DFT results

When a gold atom occupying a platinum lattice site in geversite (platinum diantimonide) (1 in 8) is calculated with r²SCAN, the unit-cell edge length a is 6.530 angstrom, the average distance from the dopant site to its 6 nearest neighbors is 2.767 angstrom and the relative change in mean atomic volume is 1.322 %. We ran PBEsol on Al<sub>2</sub>Sc<sub>2</sub>YN<sub>5</sub> [C2/m, #12] (remark: doubtful) and found that its effective mass of electrons is 0.30 m_e. We ran LAK on a selenium atom occupying a nitrogen lattice site (next to 6 Ti) in Ti<sub>3</sub>Hf<sub>2</sub>N<sub>5</sub> [Immm, #71] (20% Se) and found that its density of states within about 0.4 eV of the Fermi energy is 0.495 states/eV per atom. When the B1 lead(II) selenide(001) surface (15.5 Å film) is calculated with PET-MAD-S 1.6 (machine-learned potential), the surface energy per unit area is 0.3 J/m2. When the α-quartz silicon dioxide(0001) surface (10.9 Å film) is calculated with PBEsol, the calculated E<sub>g</sub> is 3.7 eV. In experiments on bulk SiO2 (quartz, P3121), the band gap is 9.0 eV (approximate). When a neutral Se vacancy (site 1 of 2) in a sheet of As2Se3 (30-atom cell, As-rich) is calculated with PBE (remark: doubtful: it includes the strain energy of another functional's geometry), the E<sub>f</sub> is 0.4 eV. When NbTiZr<sub>2</sub>N<sub>4</sub> [C2/m, #12] is calculated with PET-MAD-S 1.6 (machine-learned potential), the Voigt–Reuss–Hill shear modulus is 122.3 GPa, the modulus of elasticity (Hill average) is 311.2 GPa, the ν<sub>VRH</sub> is 0.272, the polycrystalline P-wave velocity is 7.439 km/s, the aggregate shear-wave velocity V<sub>S</sub> is 4.161 km/s and the θ<sub>D</sub> from elastic constants is 617.3 K. We ran PBEsol on the AuCoFe<sub>2</sub>(110) surface [Pmmm, #47] (6.4 Å film) and found that its density of states within about 0.2 eV of the Fermi energy is 1.165 states/eV per atom, its spin polarization ratio near the Fermi energy is -71.07 % and its highest spin magnetic moment among all atomic sites is 2.771 μ_B. We ran r2SCAN+rVV10 on neutral molybdenum on the selenium site (site 4 of 4) in Mo<sub>3</sub>WSe<sub>8</sub> [Pmm2, #25] (24-atom cell) and found that its average outward displacement of the defect's nearest neighbors is -0.056 angstrom and its displacement d<sub>max</sub> of the most displaced host atom is 0.066 angstrom. When a neutral oxygen vacancy (next to 1 Ge) in Sn<sub>2</sub>GeSiO<sub>8</sub> [I-4, #82] (24-atom cell) is calculated with PBE, the displacement d<sub>max</sub> of the most displaced host atom is 0.312 angstrom. We ran RPBE on the (11-20) surface of Li2AuAlAs2 [R3m] (8.5 Å film) (remark: doubtful: it includes the strain energy of another functional's geometry) and found that its surface energy per unit area is 0.2 J/m2. When a neutral native oxygen interstitial in TaAlN<sub>2</sub>O [Cc, #9] (40-atom cell, from the pure elements) is calculated with WC (remark: doubtful: it includes the strain energy of another functional's geometry), the E<sub>f</sub> is -0.4 eV. When neutral tin on the germanium site (next to 4 Si) in SnGe<sub>5</sub>Si<sub>2</sub> [P3m1, #156] (32-atom cell, from the pure elements) is calculated with r²SCAN, the E<sub>f</sub> is 0.3 eV. When the alpha-iron(III) oxide(0001) surface (8.8 Å film) is calculated with r²SCAN (remark: doubtful: two programs disagree under PBEsol), the highest spin magnetic moment among all atomic sites is 4.136 μ_B. When the (11-20) surface of Al5PAs3Sb [R3m] (6.0 Å film) is calculated with LDA (remark: doubtful: the gap is so narrow that the bands may be crossed or inverted), the calculated E<sub>g</sub> is 0.1 eV. When AlScN<sub>2</sub> [P4/mmm, #123] is calculated with PBE, the calculated lowest direct band-gap energy E<sub>dir</sub> is 0.750 eV.